| crystal | space group | theory | result |
|---|---|---|---|
| NH4Y(SO4)2·H2O | No. 14 | r2SCAN shifted to the HSE06 gap | refractive index at long wavelengths 1.60; electronic permittivity 2.56; refractive index at 589 nm 1.61; birefringence at long wavelengths 0.024; birefringence at 589 nm 0.026; Abbe number 76 |
| AgCu2ThCl8 | No. 2 | r2SCAN+rVV10 shifted to the HSE06 gap | refractive index at long wavelengths 2.16; electronic permittivity 4.69; refractive index at 589 nm 1.83; birefringence at long wavelengths 0.421; birefringence at 589 nm 0.170; onset of direct absorption at 1 per μm 0.98 eV |
| C5H5BrCuIN2 | No. 14 | r2SCAN+rVV10 shifted to the HSE06 gap | refractive index at long wavelengths 1.98; electronic permittivity 3.92; refractive index at 589 nm 2.06; birefringence at long wavelengths 0.168; birefringence at 589 nm 0.195; Abbe number 16 |
| CrTiGeO6 | P42nm | r2SCAN+U shifted to the HSE06 gap | refractive index at long wavelengths 2.47; electronic permittivity 6.09; refractive index at 589 nm 3.06; birefringence at long wavelengths 0.065; birefringence at 589 nm 0.133; onset of direct absorption at 1 per μm 2.10 eV |
| InGeS3 | No. 162 | r2SCAN+rVV10 shifted to the HSE06 gap | refractive index at long wavelengths 2.62; electronic permittivity 6.85; refractive index at 589 nm 2.82; birefringence at long wavelengths 0.234; birefringence at 589 nm 0.290; onset of direct absorption at 1 per μm 2.91 eV |
| K2MnBr4 | No. 11 | r2SCAN+U+rVV10 shifted to the HSE06 gap | refractive index at long wavelengths 1.70; electronic permittivity 2.91; refractive index at 589 nm 1.74; birefringence at long wavelengths 0.014; birefringence at 589 nm 0.014; Abbe number 33 |
| ZrGeO4 | No. 141 | r2SCAN shifted to the HSE06 gap | refractive index at long wavelengths 1.95; electronic permittivity 3.80; refractive index at 589 nm 1.98; birefringence at long wavelengths 0.079; birefringence at 589 nm 0.081; Abbe number 45 |
| C4H12CoO9 | No. 9 | r2SCAN+U+rVV10 shifted to the HSE06 gap | refractive index at long wavelengths 1.63; electronic permittivity 2.66; refractive index at 589 nm 1.66; birefringence at long wavelengths 0.127; birefringence at 589 nm 0.136; Abbe number 30 |